When AlGaTe3 (Cc) is calculated with DFT-LDA (remark: doubtful: it includes the strain energy of another functional's geometry), the energy of mixing from Al2Te3 and Ga2Te3 in the Imm2 structure is 2.150 meV/atom.